DFT results

compound; symmetry; system; method; remark; ¹⁴N isotropic hyperfine coupling constant [MHz]; ¹⁴N anisotropic hyperfine constant b (A∥ = a + 2b) [MHz]; CQ(¹⁴N) [MHz]; integrated spin magnetization in the atom's Voronoi volume [electrons]
β-Si3N4; P6_3/m, No. 176; phosphorus atom occupying a silicon lattice site neighboring the nitrogen vacancy (P_Si–V_N), charge -1, spin 1/2, on the N site with 3 Si at a mean 1.74 Å, about C1 symmetry, nucleus: N with 3 Si at 1.72 to 1.81 Å, 3.3 Å from the atom with the most spin; DD-PBE0 on HSE06 geometries; this charge is never the stable one; 31.7; 1.57; -2.28; 0.047